When the Sc2Ir3Zn(11-20) surface in P-3m1 (13.3 Å thick film) is calculated with EV93, the DOS within ~0.2 eV of EF is 0.535 states/eV per atom. We ran HSEsol on the RhNi3(1 1 1) surface in Pm-3m (6.2 Å thick film) and found that its DOS within ~0.2 eV of EF is 0.258 states/eV per atom, its near-EF spin polarization is -20.15 % and its maximum spin magnetic moment on a single atom is 1.133 Bohr magnetons. When the Hf6InN(11-20) surface in R-3 (12.6 Å thick film) is calculated with r2SCAN, the DOS within ~0.2 eV of EF is 0.847 states/eV per atom. When ordered Sr2.5Ca0.5Zn2 in P4/mmm is calculated with LDA, the DOS within ~0.2 eV of EF is 0.673 states/eV per atom. When Ti2Ru3Ga in P4/mmm is calculated with HSE06, the DOS within ~0.2 eV of EF is 0.343 states/eV per atom. We ran r2SCAN on the TiNi5Cu2(1 0 0) surface in I4/mmm (7.2 Å thick film) and found that its DOS within ~0.2 eV of EF is 0.731 states/eV per atom. We ran BEEF-vdW on a (100) thin film of Cr4Ru (film thickness ~10 Å, {210}-oriented with respect to the parent cubic axes, Ta in place of the outermost Cr) (remark: doubtful) and found that its DOS within ~0.2 eV of EF is 1.075 states/eV per atom, its near-EF spin polarization is -11.29 % and its maximum spin magnetic moment on a single atom is 0.887 Bohr magnetons. When the Hf2Ni3Cu4(0 0 1) surface in C2/m (18.1 Å thick film) is calculated with r2SCAN, the DOS within ~0.2 eV of EF is 0.491 states/eV per atom. We ran PBEsol on the Y4InSe3(1 0 0) surface in I4/mmm (14.5 Å thick film) and found that its DOS within ~0.2 eV of EF is 0.311 states/eV per atom. When Sc2Pd3Au4 in C2/m is calculated with r2SCAN, the DOS within ~0.2 eV of EF is 0.479 states/eV per atom. We ran PBEsol on the (0001) surface of In2Te in P-3m1 (16.6 Å film) and found that its DOS within ~0.2 eV of EF is 0.375 states/eV per atom. When HfAg in P4/nmm is calculated with LDA, the DOS within ~0.2 eV of EF is 0.536 states/eV per atom and the Fermi velocity averaged over the Fermi surface is 4.914 10⁵ m/s. We ran r2SCAN on the (100) surface of BaTeSe in Imm2 (8.7 Å film) and found that its DOS within ~0.2 eV of EF is 0.207 states/eV per atom. We ran r2SCAN+rVV10 on the ordered TaW0.5Mo0.5P2(11-20) surface in P-6m2 (8.1 Å thick film) and found that its DOS within ~0.2 eV of EF is 0.813 states/eV per atom. We ran HSE06 on the IrGaGe2(0 1 0) surface in Cmcm (12.8 Å thick film) and found that its DOS within ~0.2 eV of EF is 0.293 states/eV per atom. When the Sc4IrNi2(0001) surface in R-3m (7.2 Å thick film) is calculated with LDA, the DOS within ~0.2 eV of EF is 0.663 states/eV per atom.